Calculated properties

1. ordered Sn$_{0.5}$Si$_{0.5}$O$_2$ (Cmmm), Si$_\text{Sn}$ (q = 0) defect, 24-atom supercell: PBE mean outward shift of the defect site's first shell of neighbours -0.168 Å, largest shift of a host atom 0.241 Å
2. tetragonal Sr$_2$NiMoO$_6$, Mo$_\text{Ni}$ (q = 0) defect, 40-atom supercell: PBEsol mean outward shift of the defect site's first shell of neighbours -0.042 Å, largest shift of a host atom 0.084 Å
3. ordered AlP$_{0.5}$As$_{0.5}$ (R3m), P$_\text{As}$ (q = 0) defect, 52-atom supercell: PBE mean outward shift of the defect site's first shell of neighbours -0.067 Å, largest shift of a host atom 0.068 Å
4. ordered Sn$_{0.25}$Si$_{0.25}$Ge$_{0.5}$ (P1), Sn$_\text{Ge}$ (q = 0) defect (site 2 of 4), 32-atom supercell: PBE mean outward shift of the defect site's first shell of neighbours 0.130 Å, largest shift of a host atom 0.135 Å
5. NbMo$_2$CN$_2$ (P3m1), V$_\text{Mo}$ (q = 0) defect (next to 6 N), 24-atom supercell: PBE mean outward shift of the defect site's first shell of neighbours 0.069 Å, largest shift of a host atom 0.131 Å
6. ordered Ge$_{0.3}$Si$_{0.7}$ (P1), V$_\text{Ge}$ (q = 0) defect (site 3 of 3), 30-atom supercell: PBE mean outward shift of the defect site's first shell of neighbours -0.351 Å, largest shift of a host atom 0.520 Å
7. WSSe (Pm), neutral Se vacancy (site 2 of 4), 24-atom cell: r2SCAN+D3(BJ) mean outward shift of the defect site's first shell of neighbours -0.060 Å, largest shift of a host atom 0.076 Å
8. antifluorite Mg$_2$Ge (Fm$\bar{3}$m), V$_\text{Ge}$ (q = 0) defect, 24-atom supercell: PBEsol mean outward shift of the defect site's first shell of neighbours -0.048 Å, largest shift of a host atom 0.048 Å
9. Pb2Pd3As (R-3m), neutral Pd-on-Pb antisite, 24-atom cell: PBE mean outward shift of the defect site's first shell of neighbours -0.075 Å, largest shift of a host atom 0.302 Å
10. Ti$_2$W$_2$Cu (Cm), V$_\text{W}$ (q = 0) defect (site 2 of 2), 25-atom supercell: PBEsol mean outward shift of the defect site's first shell of neighbours -0.049 Å, largest shift of a host atom 0.194 Å
11. CoNiSi$_4$ (Imma), V$_\text{Si}$ (q = 0) defect (next to 1 Co and 3 Ni), 24-atom supercell: PBE mean outward shift of the defect site's first shell of neighbours 0.023 Å, largest shift of a host atom 0.069 Å
12. BN (P$\bar{6}$m2), V$_\text{N}$ (q = 0) defect (site 1 of 2), 36-atom supercell: rev-vdW-DF2 mean outward shift of the defect site's first shell of neighbours -0.072 Å, largest shift of a host atom 0.072 Å